DFT results

formula & symmetry & system & method & remark & result \\
\hline
ZnMn$_{3}$O$_{7}$ & R-3, no. 148 & neutral antisite Mn on the Zn sublattice (MnZn), 44-atom supercell & DFT-PBEsol & not the ground state & total magnetization of the cell 41 Bohr magnetons; maximum site-projected spin moment 3.814 Bohr magnetons \\
AlInSb$_{2}$ & Amm2, no. 38 & - & DFT-HSE06 & - & computed E$_{gap}$ 0.0 eV \\
gadolinium tetraboride & P4/mbm, no. 127 & Ga-for-B substitution (GaB) (site 3 of 3), 1-in-32 replacement & DFT-r2SCAN & - & density of states within about 0.4 eV of the Fermi energy 0.132 states/eV per atom; degree of spin polarisation around E$_{F}$ -14.20 %; total magnetization of the cell 56.01 Bohr magnetons; maximum site-projected spin moment 7.003 Bohr magnetons \\
PbTi$_{3}$O$_{7}$ & P2$_{1}$/m, no. 11 & - & GW (G0W0 from HSE06) & - & computed E$_{gap}$ 4.0 eV \\
MgSc$_{4}$Ag$_{5}$ & P4/mmm, no. 123 & neutral Ag vacancy (VAg) (site 2 of 3), 40-atom supercell & DFT-PBEsol & - & density of states within about 0.4 eV of the Fermi energy 0.920 states/eV per atom \\
YAl & - & film with its surfaces parallel to the (001) planes, roughly 11 Å in thickness, outermost Al sites occupied by In & MGGAC & - & computed E$_{gap}$ 0.0 eV \\
YBO2Se & Cmc21 & - & DFT (LDA) & doubtful: it includes the strain energy of another functional's geometry & ΔH$_{f}$ -2.7 eV per atom \\
HfTiGe & P31m, no. 157 & Zr-for-Hf substitution (ZrHf), 1-in-9 replacement & DFT-r2SCAN & - & substitution energy -0.2 eV \\
Ta$_{2}$Ir$_{2}$AlSb & Fdd2, no. 43 & neutral Sb self-interstitial (Sb$_{i}$), relative to the pure elements, supercell of 24 atoms & optB88-vdW & doubtful: it includes the strain energy of another functional's geometry & formation enthalpy 4.5 eV \\
Rb$_{2}$LaOsO$_{6}$ & Fm-3m, no. 225 & (110) slab, 9.0 Å thick film & DFT-r2SCAN & - & density of states within about 0.2 eV of the Fermi energy 0.434 states/eV per atom \\
Ag3Zn3Al & P63/m & neutral Zn-on-Al antisite, 28-atom cell & N12 & doubtful & density of states within about 0.4 eV of the Fermi energy 0.241 states/eV per atom \\
Pd5Al2 & P-1 & neutral Pd vacancy (13-fold site), 28-atom cell & DFT-r2SCAN & - & average outward breathing displacement of the defect's nearest neighbours -0.037 Å; maximum displacement of a host atom from its unrelaxed position 0.171 Å \\
Ti4NO & I41md & (110) surface, 12.3 Å film & DFT-r2SCAN & - & density of states within about 0.2 eV of the Fermi energy 0.992 states/eV per atom \\
AgSnCrSe$_{3}$ & Cmcm, no. 63 & (010) slab, 14.4 Å thick film & DFT-PBEsol & - & electron work function 4.5 eV \\
SnSSe & P63mc & neutral Se interstitial, 24-atom cell & r²SCAN+D3(BJ) & - & maximum displacement of a host atom from its unrelaxed position 0.406 Å \\
Fe$_{4}$PdNi$_{5}$ & Pmmm, no. 47 & (110) slab, 4.1 Å thick film & SevenNet-l3i5 (machine-learned potential) & - & γ$_{surf}$ 1.5 J/m² \\
PbSnSe$_{2}$ & P4/nmm, no. 129 & Cl-for-Se substitution (ClSe) (next to 1 Pb and 5 Sn), x_Cl = 12.5% & DFT-PBEsol & - & unit-cell parameter a 4.289 Å; c-axis lattice parameter 12.08 Å; mean distance between the dopant and its 6 nearest neighbours 3.061 Å; volumetric strain based on volume per atom 1.883 % \\
trinickel phosphide & Cmcm, no. 63 & (001) slab, 13.1 Å thick film & r²SCAN+rVV10 & - & electron work function 4.1 eV \\
MoVS$_{3}$Se & Pmm2, no. 25 & Bi-for-S substitution (Bi$_{S}$) (site 2 of 3), 1-in-12 replacement & HISS & - & density of states within about 0.4 eV of the Fermi energy 0.310 states/eV per atom \\
samarium oxyfluoride & Pnma, no. 62 & (001) slab, 6.8 Å thick film & DFT-PBEsol & - & electron affinity (EA) 4.6 eV \\
SnGe$_{5}$Se$_{3}$TeS$_{2}$ & Cm, no. 8 & - & PET-OMat-S (machine-learned potential) & - & bulk modulus 31 GPa \\
Ge2 S1 Se1 Sn2 Te2 & Pm & - & rev-vdW-DF2 & doubtful & average electron effective mass 0.25 m₀ \\
SmRhSi$_{3}$ & I4mm, no. 107 & Co-for-Rh substitution (CoRh), 1-in-5 replacement & DFT-PBEsol & - & density of states within about 0.4 eV of the Fermi energy 1.636 states/eV per atom; degree of spin polarisation around E$_{F}$ 81.58 % \\
ζ-Cu$_{10}$Sn$_{3}$ & P6$_{3}$/m, no. 176 & Au-for-Cu substitution (AuCu) (site 2 of 4), 1-in-20 replacement & r²SCAN+rVV10 & - & substitution energy 0.0 eV \\
In$_{3}$AlAsSb$_{3}$ & Cm, no. 8 & - & DFT-r2SCAN & - & volume 32 Å^3/atom \\
Pd$_{5}$In & R32, no. 155 & Ag-for-Pd substitution (AgPd) (next to 2 In and 10 Pd), 1-in-20 replacement & DFT-HSE06 & doubtful: it includes the strain energy of another functional's geometry & substitution energy 0.1 eV \\
Pd$_{3}$Au$_{4}$ & Immm, no. 71 & (010) slab, 7.9 Å thick film & DFT-PBEsol & - & density of states within about 0.2 eV of the Fermi energy 0.757 states/eV per atom \\
Na5PuO6 & C2/m & neutral Pu-on-Na antisite defect (site 2 of 3), 36-site supercell & DFT-PBEsol & - & computed occupied-unoccupied gap 0.000 eV \\
InB$_{3}$P$_{2}$As$_{2}$ & Amm2, no. 38 & - & SevenNet-l3i5 (machine-learned potential) & - & bulk modulus 107 GPa \\
SrRhPdP$_{2}$ & I-4m2, no. 119 & Li-for-Pd substitution (LiPd), 1-in-5 replacement & DFT-r2SCAN & - & unit-cell parameter a 4.165 Å; c-axis lattice parameter 9.825 Å; mean distance between the dopant and its 4 nearest neighbours 2.466 Å; volumetric strain based on volume per atom -0.049 % \\
Mg$_{3}$HgSe$_{4}$ & P-43m, no. 215 & As-for-Se substitution (AsSe), 1-in-16 replacement & MACE-MPA-0 (machine-learned potential) & - & substitution energy 1.8 eV \\
thallium manganese chloride & Pnma, no. 62 & (001) slab, 7.2 Å thick film & HSE12s & - & valence band maximum below the vacuum level 7.1 eV \\